DFT results

Q: What does r2SCAN meta-GGA give for BaSrCa2Au (P4/mmm)?
A: The electrons per atom (filled shells, Ba 5p) is 6.0, the band centre from the Fermi level (filled shells, Ba 5p) is -14.30 eV, the electrons per atom (filled shells, Au 5d) is 9.8 and the band centre from the Fermi level (filled shells, Au 5d) is -5.07 eV.

Q: What does r2SCAN meta-GGA give for Pd<sub>4</sub>P (I4<sub>1</sub>/a, No. 88)?
A: The electrons per atom (filled shells, Pd 4d) is 9.2, the band centre from the Fermi level (filled shells, Pd 4d) is -3.00 eV, the electrons per atom (filled shells, P 3p) is 3.3 and the band centre from the Fermi level (filled shells, P 3p) is -5.80 eV.